Computed values

When an unsupported (001) nanosheet comprising 6 cationic layers of m-HfO2 (P21/c) (2×1 cell, bare, doped with 2 N for O and 1 O vacancy per 53 Å² cell, dopants in the outermost cation layer) is calculated with PBEsol on r2SCAN+rVV10 geometries (remark: not checked against measurements), the solution energy with NH3 consumed and H2O released is 2.316 eV per N and the doping-induced shift of the dopant-side vacuum level relative to the far-side vacuum level is -0.09 eV.